Computed values

When the reaction Ru(EtCp)(dmpd)* + O* → Ru(cyclo[C(CHCH3)CHCHCHCH])(dmpd)* + OH* on Ru(10-11) (dmpd: 2,4-dimethylpentadienyl) is calculated with harmonic transition-state theory on RPBE//rev-vdW-DF2, the log10 of the forward rate constant in s⁻¹ (200 °C, per site at unit coverages) is 0.8, the log10 of the forward rate constant in s⁻¹ (300 °C, per site at unit coverages) is 3.0 and the log10 of the forward rate constant in s⁻¹ (400 °C, per site at unit coverages) is 4.6.